Computed values

[DFT (PBEsol)] ScCoC2 (P4/nmm): average volume per atom = 9.8 A^3/atom
[r2SCAN meta-GGA] Ni2Ru (P2/m, No. 10), at the lattice parameters of Ni2Cu: electronic DOS in a window of about ±0.2 eV centered on the Fermi energy = 1.357 states/eV per atom